Simulation summary

formula; space group; case; theory; remark; log10 of the argon solubility (atoms per host atom) at 100 °C; log10 of the argon solubility (atoms per host atom) at 400 °C; log10 of the argon solubility (atoms per host atom) at 800 °C
TaN; P6̄m2; interstitial argon atom, Ar takes a site of N and pushes that atom out, under 1 bar of Ar, if no compound forms; RPBE on rescaled r2SCAN geometries; "not checked against measurements; the small cell strains the interstitial, raising its energy; a lower, broken-up form of the interstitial isn't counted"; -235.5; -133.6; -86.4